{"compound": "Cs4Bi2CdCl12", "space_group": "R-3m", "method": "r2SCAN+rVV10", "main component Vzz of the EFG tensor at Bi [×10²¹ V/m²]": -6.08, "asymmetry parameter of the electric field gradient at Bi": 0.00, "Bi quadrupolar coupling constant CQ (absolute value) [MHz]": 62.1, "highest Bi NQR frequency [MHz]": 10.3, "main component Vzz of the EFG tensor at Cd [×10²¹ V/m²]": -0.26, "asymmetry parameter of the electric field gradient at Cd": 0.00}
{"compound": "PuH₂Br₆", "space_group": "C2/c", "method": "r2SCAN+rVV10", "formation energy from the elements [eV atom⁻¹]": -0.96}
{"compound": "LaYAs₂", "space_group": "R3̄m", "method": "r2SCAN+rVV10", "real permittivity ε′ at 633 nm": 8.1, "imaginary part of the dielectric constant at a wavelength of 633 nm": 9.4}
{"compound": "Cs2HfCl6", "space_group": "Fm-3m", "method": "r2SCAN+rVV10", "volume per atom [Å3/atom]": 30.3}
{"compound": "CaMgPtGa", "space_group": "C2/m", "method": "DFT (r2SCAN)", "ρ × λ (worst axis) [×10⁻¹⁶ Ω m²]": 25.5}
{"compound": "KTlTcF₆", "space_group": "P3̄1c", "method": "DFT (r2SCAN)", "in-plane (ab) hole effective mass [mₑ]": 9.7}
{"compound": "HfMnCo₄", "space_group": "F4̄3m", "method": "DFT (r2SCAN)", "saturation magnetisation μ_0M_s [T]": 1.44, "spin polarisation P(EF) [%]": -62}
{"compound": "Ca₃Pd₈In", "space_group": "R3m", "method": "DFT (r2SCAN)", "hyperbolic window width [eV]": 0.00, "average interband ε₂ between 800 and 2500 nm": 50}
{"compound": "CsLa₂CuSe₃S", "space_group": "Cmcm", "method": "r2SCAN+rVV10", "density of states effective mass for electrons [mₑ]": 0.77, "effective density of states at the conduction band edge at room temperature [cm^-3]": 1.7e+19, "ΔE to next CB [eV]": 0.03, "hole eff. mass [mₑ]": 3.6, "density-of-states mass md* for holes [mₑ]": 5.5, "Nv at room temperature [cm^-3]": 3.3e+20}
{"compound": "AlSnSbO₆", "space_group": "P3̄1c", "method": "DFT (r2SCAN)", "ab-plane effective electron mass [mₑ]": 0.27, "electron effective mass along the c axis [mₑ]": 0.28}
{"compound": "Cs₂Cu₃CoF₁₂", "space_group": "P1", "method": "r2SCAN+U", "main component Vzz of the EFG tensor at Co [×10²¹ V/m²]": 15.6, "asymmetry parameter of the electric field gradient at Co": 0.18, "Co quadrupolar coupling constant CQ (absolute value) [MHz]": 158, "highest Co NQR frequency [MHz]": 33.8}
{"compound": "Rb4Ni3F10", "space_group": "I4/mmm", "method": "hybrid DFT (HSE06)", "magnitude of the largest Ni magnetic moment within atomic spheres [μB]": 1.76}
{"compound": "Pd₂PtBi", "space_group": "P4/mmm", "method": "DFT (r2SCAN)", "Pd 4d orbital occupancy per atom": 9.3, "Pd 4d-band center vs. EF (occupied states) [eV]": -2.95, "Pt 5d orbital occupancy per atom": 9.1, "Pt 5d-band center vs. EF (occupied states) [eV]": -3.12, "Bi 6s orbital occupancy per atom": 1.8, "Bi 6s-band center vs. EF (occupied states) [eV]": -11.48}
{"compound": "NdMn₁₂", "space_group": "I4̄m2", "method": "DFT (r2SCAN)", "mean Bader atomic volume of neodymium [Å³]": 20.2, "mean Bader atomic volume of manganese [Å³]": 16.1}
{"compound": "ZrI4", "space_group": "C2/c", "method": "r2SCAN shifted to the HSE06 gap+SOC", "n(0)": 2.37, "electronic part of the relative permittivity (εel)": 5.60, "index of refraction n for 589 nm light": 2.67, "double refraction at long wavelengths": 0.071, "Δn(589 nm)": 0.101, "photon energy at which the direct absorption coefficient reaches 1 μm⁻¹ [eV]": 2.47}
{"compound": "Sc₃Ag₄Ga₂", "space_group": "C2/m", "method": "DFT (r2SCAN)", "calculated bandgap [eV]": 0.00}